DFT (PBEsol) run on tetragonal HfRuNiSi₂ (space group No. 119) finished: ρλ product along [001] = 8.654 10⁻¹⁶ Ω m²